r²SCAN+rVV10 gives the etch step (*O)2Si(OH)2 + H2O(g) + H2O(g) → (*O)Si(OH)3 + *OH + H2O(g) (H2O breaking the Si-O back bond, with a second H2O as the proton's relay; once the site has reacted with 1 H2O) on amorphous SiO2 with 1.4 free OH per nm² (at the Si that starts bonded to O at 1.61, O at 1.62, O at 1.63 and O at 1.63 Å, whose 1.63 Å bond breaks, 1.45 nm² cell) (remark: one patch of a glass that a learned potential made; one site of one small amorphous model; the surface is metastable, as it has a lower form) a HOMO level of the slab before the etch step (E_vac = 0) of -7.64 eV, an E_LUMO (slab, before reaction, vs. vacuum) of -1.88 eV, a top of the slab's occupied states relative to vacuum at the end of the step, with any evolved gas removed of -8.17 eV and a slab LUMO energy vs. vacuum after reaction, with any gas-phase product removed of -2.38 eV.